- Co5Ir3Si8 (Cm, No. 8): GGA-PBE enthalpy of formation -0.58 eV per atom
- copper gallium oxide (P3m1, No. 156), +1% biaxial strain in (0001), no Poisson relaxation: PBE+D3(BJ) total magnetic moment per atom 0.03 μB per atom